Simulation summary

Q: What does HSE06@PBE give for a sheet of In3Se2S?
A: The electron affinity is 4.0 eV.

Task: estimate the r²SCAN+D3(BJ) result for a sheet of ZrPtS2Se2 (Pm) (1-layer) (remark: doubtful).
Answer: electron affinity 5.3 eV

Task: estimate the DFT (PBEsol) result for a rock salt rubidium fluoride(001) slab (Fm-3m) (slab thickness = 16.8 Å).
Answer: electron affinity 0.7 eV

Q: What does DFT (PBE) give for a corundum-type gallium sesquioxide(0001) slab (slab thickness = 6.8 Å)?
A: The electron affinity is 4.2 eV.
Experimentally, Ga2O3 (C2/m) has an electron affinity of 4 eV (approximate).

Q: What does r²SCAN+D3(BJ) give for a sheet of tungsten sulfide selenide (C2/m) (2 layers thick)?
A: The electron affinity is 3.8 eV.

Q: What does DFT (PBEsol) give for an ordered Hf0.5Zr0.5O2(010) slab (Pc) (slab thickness = 5.2 Å)?
A: The electron affinity is 3.4 eV.

Task: estimate the DFT (PBEsol) result for an ordered ZnSe0.2Te0.8(11-20) slab (R3m) (slab thickness = 6.4 Å).
Answer: electron affinity 3.8 eV

Task: estimate the DFT (PBEsol) result for an ordered InGa0.5Al0.5O3(11-20) slab (R-3) (slab thickness = 10.5 Å).
Answer: electron affinity 5.2 eV

Q: What does DFT-LDA give for a sheet of Pb4I7Br?
A: The electron affinity is 4.1 eV.

Q: What does HSE06@PBE give for a zirconium disulphide(001) slab (P2_1/c) (slab thickness = 12.4 Å)?
A: The electron affinity is 3.9 eV.

Task: estimate the HSE03 result for a sheet of BiSbSe2Te.
Answer: electron affinity 4.6 eV

Task: estimate the hybrid DFT (HSE06) result for a sheet of W2Se3S (Cm) (1 layer) (remark: doubtful).
Answer: electron affinity 3.5 eV

Task: estimate the HSE06@PBE result for a chalcopyrite silver indium ditelluride(110) slab (slab thickness = 7.0 Å).
Answer: electron affinity 4.0 eV

Q: What does DFT (r2SCAN) give for the (010) surface of Zn3S2Se (Imm2) (11.6 Å film)?
A: The electron affinity is 3.5 eV.

Task: estimate the DFT (r2SCAN) result for a sheet of Ga6Se3TeS2 (remark: doubtful).
Answer: electron affinity 3.5 eV

Q: What does DFT (PBE) give for a titanium(IV) oxide(001) slab (Pnma) (slab thickness = 18.0 Å)?
A: The electron affinity is 4.0 eV.
In the lab, TiO2 (phase not stated) shows an electron affinity of 4 eV.

Task: estimate the PBE+D3 result for a sheet of ordered Ge0.5Si0.5P (Cm) (2 layers thick) (remark: doubtful).
Answer: electron affinity 4.0 eV

Task: estimate the DFT (PBEsol) result for a Ge3SSeTe(11-20) slab (P3m1) (slab thickness = 5.9 Å).
Answer: electron affinity 4.2 eV

Task: estimate the PBE0@PBE result for an Al4N3F3(100) slab (C2) (slab thickness = 16.2 Å).
Answer: electron affinity 2.4 eV

Q: What does DFT-LDA give for a sheet of SnPtSe4 (C2/m) (1-layer)?
A: The electron affinity is 4.9 eV.

Q: What does HSE06@PBE give for the (110) surface of GeSiO4 (I41md) (4.3 Å film)?
A: The electron affinity is 5.0 eV.

Task: estimate the DFT (PBE) result for the (11-20) surface of Li4AgCuSb2 (R3m) (11.5 Å film).
Answer: electron affinity 3.4 eV

Q: What does PBE+D3(BJ) give for a sheet of Ga2TeSe (Cm) (2 layers) (remark: doubtful)?
A: The electron affinity is 4.1 eV.

Q: What does DFT (PBEsol) give for the (100) surface of SnPtTe4 (C2/m) (5.5 Å film)?
A: The electron affinity is 4.9 eV.

Q: What does BLYP give for the (11-20) surface of NaNbO3 (R3c) (8.2 Å film)?
A: The electron affinity is 3.9 eV.

Task: estimate the HSEsol result for an ordered In0.5Ga0.5Sb(11-20) slab (P3m1) (slab thickness = 6.7 Å).
Answer: electron affinity 4.4 eV

Task: estimate the r²SCAN+D3(BJ) result for a sheet of beta-gallium monoselenide (P6_3/mmc) (3 layers thick).
Answer: electron affinity 3.7 eV
In the lab, GaSe (phase not stated) shows an electron affinity of 3.35 eV.

Task: estimate the r²SCAN+D3(BJ) result for a sheet of tetragonal bismuth(III) oxyiodide (1-layer).
Answer: electron affinity 4.6 eV

Q: What does HSE06@PBE give for a 2H-carborundum(10-10) slab (P6_3mc) (hydrogen-terminated film, 5.4 Å thick)?
A: The electron affinity is 1.2 eV.

Q: What does DFT (PBEsol) give for the (0001) surface of alpha-quartz SiO2 (P3121) (9.1 Å film)?
A: The electron affinity is 4.7 eV.
In experiments on SiO2 (amorphous), the electron affinity is 0.9 eV (300 K, approximate).

Task: estimate the DFT (PBE) result for a CdSnSb2(11-20) slab (R3m) (slab thickness = 9.3 Å).
Answer: electron affinity 4.4 eV

Q: What does DFT (PBEsol) give for a MgAl2Si2(11-20) slab (P-3m1) (slab thickness = 4.1 Å)?
A: The electron affinity is 4.3 eV.